Calculated properties

V_O + 2 H near the a-HfO2/a-SiO2 interface, 0.3 Å into the amorphous HfO2 from interface 1 | HISS (remark: one site in one model; not checked against measurements) | total binding energy with respect to 2 isolated H atoms (positive = stable), with the charge state held at +1: 4.00 eV | total binding energy with respect to 2 isolated H atoms (positive = stable), with the charge state held at 0: 5.22 eV | E_b relative to 2 free H atoms (positive if bound), E_F at the CBM of a-HfO2: 7.63 eV
rhombohedral InGaZnO4 (R3m) with W substituting for 11.1% of the Zn (1.4×10²¹ dopants per cm³), crystal with Ga and Zn in separate layers, periodic array of neutral dopants, at the undoped r2SCAN lattice, site symmetry m, no spin-orbit coupling | r²SCAN (remark: the same calculation in HSE06 missed its lab check) | cc component of the optical mass tensor for undoped host bands rigidly filled to the same electron density: 1.01 m₀ | in-plane (⊥ c) electron optical mass for the rigid-band host at equal carrier concentration: 0.540 m₀
splitting of adsorbed SiHF2 into adsorbed SiHF and one fluorine adatom on the silicon-terminated (10-11) plane of hexagonal MoSi2 | RPBE//rev-vdW-DF2 (remark: not checked against measurements; the surface itself rearranges; a pose with a barely broken bond is lower) | surface reaction energy ΔE, each adsorbate in its own cell: -0.28 eV
clean Ru(0001), surface Ru atom (bonded to H and 9 Ru, and to Si of the adsorbate; 0.1 Å above the adsorbate-free surface's top heavy atom) beside intact adsorbed SiH2, coverage 0.99 per nm² | r²SCAN+rVV10 (remark: partly dissociated, with a bond stretched by over 18%; at best metastable, as a reacted form is lower) | Ru–H bond length: 1.69 Å | d_min(Ru–Ru): 2.63 Å | length of the longest ruthenium–ruthenium bond: 2.76 Å | Ru(surface)-Si(adsorbate) bond distance: 2.39 Å